Simulation summary

Task: estimate the r²SCAN+rVV10 result for a 6-atom Ti cluster on monolayer 1T-HfS2 (lowest flat-lying form) (remark: its magnetic state differs between methods).
Answer: minimum Ti–Ti distance within the cluster 3.15 Å, closest contact with a surface S atom 2.25 Å, net atomic charge summed over the cluster, Bader method 6.38 e, net spin magnetization of the cluster by Hirshfeld partitioning 5.7 μ_B and E_adh, frozen free-cluster reference (positive = bound) 16.94 eV

Q: What does r²SCAN+rVV10 give for the clean TiC(100) surface with an adsorbed Ti_2 cluster (lowest flat-lying form)?
A: The minimum Ti–Ti distance within the cluster is 2.63 Å, the closest contact with a surface C atom is 2.03 Å, the net atomic charge summed over the cluster, Bader method is 1.82 e, the net spin magnetization of the cluster by Hirshfeld partitioning is 1.5 μ_B and the E_adh, frozen free-cluster reference (positive = bound) is 6.42 eV.

Task: estimate the r²SCAN+rVV10 result for a 6-atom Ti cluster on monolayer h-BN (lowest flat-lying form).
Answer: minimum Ti–Ti distance within the cluster 2.31 Å, closest contact with a surface N atom 2.15 Å, net atomic charge summed over the cluster, Bader method 2.48 e, net spin magnetization of the cluster by Hirshfeld partitioning 2.0 μ_B and E_adh, frozen free-cluster reference (positive = bound) 5.27 eV

Q: What does r²SCAN+rVV10 give for a 4-atom Ti cluster on bare Si(100), with buckled dimers (p(2×2)) (lowest flat-lying form) (remark: may include a change of the surface itself; an atom lies within the surface; the flat form isn't level)?
A: The minimum Ti–Ti distance within the cluster is 2.69 Å, the closest contact with a surface Si atom is 2.42 Å, the net spin magnetization of the cluster by Hirshfeld partitioning is 1.4 μ_B and the E_adh, frozen free-cluster reference (positive = bound) is 15.73 eV.

Q: What does r²SCAN+rVV10 give for Ti_5/ML-WS2 (ML = monolayer) (lowest flat-lying form)?
A: The minimum Ti–Ti distance within the cluster is 2.71 Å, the closest contact with a surface S atom is 2.25 Å, the net atomic charge summed over the cluster, Bader method is 4.31 e, the net spin magnetization of the cluster by Hirshfeld partitioning is 0.0 μ_B and the E_adh, frozen free-cluster reference (positive = bound) is 8.71 eV.

Task: estimate the r²SCAN+rVV10 result for Ti_5 on α-cristobalite SiO2(101) with 4.9 F/nm² (lowest heaped or upright form).
Answer: minimum Ti–Ti distance within the cluster 2.48 Å, closest contact with a surface F atom 2.04 Å, net atomic charge summed over the cluster, Bader method 1.68 e, net spin magnetization of the cluster by Hirshfeld partitioning 2.0 μ_B and E_adh, frozen free-cluster reference (positive = bound) 3.06 eV

Task: estimate the r²SCAN+rVV10 result for Ti5 cluster on Al(111) (lowest flat-lying form) (remark: the program warned about an electronic state).
Answer: minimum Ti–Ti distance within the cluster 2.51 Å, closest contact with a surface Al atom 2.62 Å, net spin magnetization of the cluster by Hirshfeld partitioning 0.0 μ_B and E_adh, frozen free-cluster reference (positive = bound) 12.46 eV

Task: estimate the r²SCAN+rVV10 result for 3-atom Ti cluster on a free-standing MoS2 monolayer with 1/16 of the top-layer S atoms removed (lowest flat-lying form) (remark: the program warned about an electronic state; the flat form isn't level).
Answer: minimum Ti–Ti distance within the cluster 2.47 Å, closest contact with a surface S atom 2.35 Å, net atomic charge summed over the cluster, Bader method 2.19 e, net spin magnetization of the cluster by Hirshfeld partitioning 4.9 μ_B and E_adh, frozen free-cluster reference (positive = bound) 8.18 eV

Task: estimate the r²SCAN+rVV10 result for a 2-atom Ti nanocluster on Ru(0001) with O occupying 25% of the hcp hollows in a (2×2) superstructure (lowest form found, including any reaction with the surface) (remark: it reacts with the surface, and a lower structure may well be missing; the slab's magnetism may be an artefact).
Answer: minimum Ti–Ti distance within the cluster 2.97 Å, closest contact with a surface O atom 1.75 Å, net atomic charge summed over the cluster, Bader method 3.69 e, net spin magnetization of the cluster by Hirshfeld partitioning 0.0 μ_B and E_adh, frozen free-cluster reference (positive = bound) 13.49 eV

Task: estimate the r²SCAN+rVV10 result for Ti4 cluster on Ta(110) (lowest flat-lying form).
Answer: minimum Ti–Ti distance within the cluster 2.87 Å, closest contact with a surface Ta atom 2.58 Å, net atomic charge summed over the cluster, Bader method 1.85 e, net spin magnetization of the cluster by Hirshfeld partitioning 0.0 μ_B and E_adh, frozen free-cluster reference (positive = bound) 14.73 eV

Q: What does r²SCAN+rVV10 give for a 4-atom Ti cluster on bare MgO(100) (lowest heaped or upright form)?
A: The minimum Ti–Ti distance within the cluster is 2.47 Å, the closest contact with a surface O atom is 2.00 Å, the net atomic charge summed over the cluster, Bader method is 0.04 e, the net spin magnetization of the cluster by Hirshfeld partitioning is 7.4 μ_B and the E_adh, frozen free-cluster reference (positive = bound) is 3.68 eV.

Q: What does r²SCAN+rVV10 give for an adsorbed titanium cluster of 4 atoms on graphene (lowest heaped or upright form)?
A: The minimum Ti–Ti distance within the cluster is 2.55 Å, the closest contact with a surface C atom is 2.29 Å, the net atomic charge summed over the cluster, Bader method is 2.13 e, the net spin magnetization of the cluster by Hirshfeld partitioning is 4.4 μ_B and the E_adh, frozen free-cluster reference (positive = bound) is 4.39 eV.